First-principles data

Au1 Pd6 Zn2, (010) slab, approximately 11 Å in thickness, {001}-oriented in the parent tetragonal frame, copper in place of the outermost palladium | HSE06 | electronic DOS in a window of about ±0.2 eV centered on the Fermi energy: 0.267 states/eV per atom
Al2 Ti1 V1 in P4/mmm | r²SCAN+rVV10 | electronic DOS in a window of about ±0.2 eV centered on the Fermi energy: 0.620 states/eV per atom | average electron speed at the Fermi level: 3.590 10⁵ m/s
Sr5MgIn4 in P4/mmm, (110) surface, 8.6 Å film | SCAN+rVV10 | electronic DOS in a window of about ±0.2 eV centered on the Fermi energy: 0.841 states/eV per atom
C4 Ti2 V1 W1, (11-20) slab, roughly 8 Å in thickness, outermost Ti sites occupied by Ta | LDA | electronic DOS in a window of about ±0.2 eV centered on the Fermi energy: 0.501 states/eV per atom
AuAg3In8 in Pm-3m, (111) surface, 11.4 Å film | r²SCAN+SOC (remark: doubtful) | electronic DOS in a window of about ±0.2 eV centered on the Fermi energy: 0.284 states/eV per atom
Ti2NbMo3 in Amm2, (010) surface, 8.7 Å film | HSE06 | electronic DOS in a window of about ±0.2 eV centered on the Fermi energy: 0.928 states/eV per atom
Ag1 Cu6(110) surface in Immm, 10.5 Å slab | r²SCAN+SOC | electronic DOS in a window of about ±0.2 eV centered on the Fermi energy: 0.317 states/eV per atom
MoCr2 in P63/mmc, (10-10) surface, 4.1 Å film | PBEsol | electronic DOS in a window of about ±0.2 eV centered on the Fermi energy: 1.433 states/eV per atom
V2Ir3Zn in P4/mmm | optB88-vdW | electronic DOS in a window of about ±0.2 eV centered on the Fermi energy: 0.905 states/eV per atom
Cu2 Li1 Si1(110) surface in Fm-3m, 8.0 Å slab | PBEsol+D3(BJ) | electronic DOS in a window of about ±0.2 eV centered on the Fermi energy: 0.318 states/eV per atom
Cu3 Ni2 Y2 in C2/m | HISS | electronic DOS in a window of about ±0.2 eV centered on the Fermi energy: 0.390 states/eV per atom
B2 C2 Sr1, (100) slab, approximately 8 Å in thickness, {110}-oriented in the parent tetragonal frame, aluminum in place of the outermost boron | PBEsol | electronic DOS in a window of about ±0.2 eV centered on the Fermi energy: 0.216 states/eV per atom
Gd1 O3 Ti1(100) surface in Pnma, 11.2 Å slab | PBEsol (remark: doubtful) | electronic DOS in a window of about ±0.2 eV centered on the Fermi energy: 0.451 states/eV per atom | spin polarization near the Fermi level: -83.72 % | largest on-site spin moment: 6.731 μ_B
Cr1 V5(100) surface in Cmmm, 10.4 Å slab | LDA | electronic DOS in a window of about ±0.2 eV centered on the Fermi energy: 1.490 states/eV per atom
C5 Ta4 W1(100) surface in C2/m, 13.5 Å slab | r²SCAN | electronic DOS in a window of about ±0.2 eV centered on the Fermi energy: 0.409 states/eV per atom
Al1 Cu3 Ni4 in I4/mmm | PBEsol | electronic DOS in a window of about ±0.2 eV centered on the Fermi energy: 0.603 states/eV per atom | VRH shear modulus G: 73.55 GPa | Hill-averaged Young's modulus: 195.9 GPa | elastic stiffness constant C11: 265.6 GPa | elastic stiffness constant C12: 134.3 GPa | elastic stiffness constant C13: 180.2 GPa
Cu1 Ru3 Ta2 Ti2(11-20) surface in R3m, 8.7 Å slab | HSE06 | electronic DOS in a window of about ±0.2 eV centered on the Fermi energy: 0.485 states/eV per atom
Fe2 Mn1 Ni2 Pt1(110) surface in P4mm, 5.6 Å slab | PBEsol (remark: not the ground state) | electronic DOS in a window of about ±0.2 eV centered on the Fermi energy: 0.936 states/eV per atom | largest on-site spin moment: 3.990 μ_B
Al1 Au1(010) surface in Pnma, 5.3 Å slab | MGGAC | electronic DOS in a window of about ±0.2 eV centered on the Fermi energy: 0.278 states/eV per atom
Ca1 In2 Pd4(100) surface in P42/mnm, 3.9 Å slab | HSE06 (remark: doubtful) | electronic DOS in a window of about ±0.2 eV centered on the Fermi energy: 0.341 states/eV per atom
LaGe in Cmcm | r²SCAN | electronic DOS in a window of about ±0.2 eV centered on the Fermi energy: 0.626 states/eV per atom
titanium aluminide(10-11) surface in R-3m, 10.0 Å slab | v2-sregTM | electronic DOS in a window of about ±0.2 eV centered on the Fermi energy: 0.945 states/eV per atom
Cu1 In1 Ni2(100) surface in I4/mmm, 7.7 Å slab | LDA (VWN) | electronic DOS in a window of about ±0.2 eV centered on the Fermi energy: 0.601 states/eV per atom
Ti2RuNi2Al5 in P4/mmm | PBEsol | electronic DOS in a window of about ±0.2 eV centered on the Fermi energy: 0.609 states/eV per atom
Ti3Te, (111) film, about 7 Å thick, with Sn for the outermost Ti | MS1 | electronic DOS in a window of about ±0.2 eV centered on the Fermi energy: 0.775 states/eV per atom
MoNi2Zn, (110) film, about 7 Å thick | PBEsol | electronic DOS in a window of about ±0.2 eV centered on the Fermi energy: 0.721 states/eV per atom
TaVMo, (100) film, about 8 Å thick (on the ordered crystal's own axes), with Ti for the outermost V | HSE06 | electronic DOS in a window of about ±0.2 eV centered on the Fermi energy: 0.654 states/eV per atom
Hf1 In1 Se2(11-20) surface in R3m, 3.6 Å slab | LDA | electronic DOS in a window of about ±0.2 eV centered on the Fermi energy: 0.423 states/eV per atom
Ge2 Ni1 Sr1(100) surface in Cmmm, 4.1 Å slab | PBEsol | electronic DOS in a window of about ±0.2 eV centered on the Fermi energy: 0.654 states/eV per atom
Mo1 Ta1 W2, (010) slab, ~11 Å thick, indexed on the ordered crystal's axes, outermost Mo replaced by Nb | HSE06 | electronic DOS in a window of about ±0.2 eV centered on the Fermi energy: 0.492 states/eV per atom
LaPd2SbP in P4/nmm, (100) surface, 8.9 Å film | r²SCAN | electronic DOS in a window of about ±0.2 eV centered on the Fermi energy: 0.488 states/eV per atom
C2 Nb1 V2 in R-3m | r²SCAN | electronic DOS in a window of about ±0.2 eV centered on the Fermi energy: 0.497 states/eV per atom | VRH shear modulus G: 136.6 GPa | Hill-averaged Young's modulus: 345.3 GPa | elastic stiffness constant C11: 481.6 GPa | elastic stiffness constant C12: 112.6 GPa | elastic stiffness constant C13: 142.6 GPa